| formula | space group | system | functional | remark | energy relative to the P-62m ordering with 50% unlike pairs [meV/atom] |
|---|---|---|---|---|---|
| Zr3Ru3Si2Ge | P-62m, hexagonal | P-62m order with 42% unlike pairs | HSE03 | doubtful: it includes the strain energy of another functional's geometry | -52.53 |
| CoAl6Ge2 | P-6, hexagonal | - | r²SCAN | doubtful: a label or description may not fit the structure that was computed | 92.28 |